DFT results

formula, space group, system, functional, remark, "transverse orbital magnetoresistance Δρ/ρ (averaged over three axes, with field times mean free path at 100 T nm) [%]", "transverse orbital magnetoresistance Δρ/ρ (averaged over three axes, with field times mean free path at 1000 T nm) [%]", "longitudinal orbital magnetoresistance Δρ/ρ (averaged over three axes, with field times mean free path at 100 T nm) [%]", "longitudinal orbital magnetoresistance Δρ/ρ (averaged over three axes, with field times mean free path at 1000 T nm) [%]"
CaCu9Cd2, P4/mbm, r2SCAN structure, LAK + Boltzmann transport with a constant mean free path, not checked against measurements, 8.5, 120, 4.7, 45